First-principles data

With optB88-vdW, we obtain for a sheet of Pt3GeSe4 a calculated electronic band gap of 0.2 eV.

With rSCAN, we obtain for LiMg2Pd (space group Fm-3m, cubic) a calculated electronic band gap of 0.0 eV.

Calculations on anatase HfO2 (space group I41/amd) with B3LYP yield a calculated electronic band gap of 6.3 eV. Experimentally, HfO2 (monoclinic, P21/c) has a band gap of 5.7 eV.

With HSE06@PBE, we obtain for ordered Sn0.75Si0.25C (space group P-43m, cubic) a calculated electronic band gap of 2.4 eV.

Calculations on ScAl3C3 (space group P63/mmc, hexagonal) with HSE yield a calculated electronic band gap of 0.8 eV.

Calculations on rock-salt sodium bromide (space group Fm-3m, cubic) (+1.5% (111) biaxial strain) with PBEsol+SOC yield a calculated electronic band gap of 3.7 eV. Experimentally, unstrained NaBr (NaCl structure, Fm-3m) has a band gap of 7.5 eV.

Calculations on ordered AlP0.5As0.5 (space group P-4m2, tetragonal) (+1.5% shear, axes [100] and [001]) with PBE0 yield a calculated electronic band gap of 2.7 eV.

With GGA-PBE, we obtain for Sr2MnO4 (space group I4/mmm, tetragonal) ((001) biaxial strain, ε_∥ = +1.6%, ε_⊥ = 0) a calculated electronic band gap of 0.4 eV.

Calculations on ordered Ge0.5Sn0.5O2 (space group Cmmm, orthorhombic) with HSEsol yield a calculated electronic band gap of 2.7 eV.

With HSE06@PBE, we obtain for GeHf2O6 (space group C2, monoclinic) a calculated electronic band gap of 6.0 eV.

With rev-vdW-DF2, we obtain for CrNbS2Se2 (space group P3m1) a calculated electronic band gap of 0.0 eV.

Calculations on spinel cadmium aluminate (space group Fd-3m, cubic) (-0.8% strain applied along the [001] axis) with HSE06@PBE yield a calculated electronic band gap of 4.4 eV.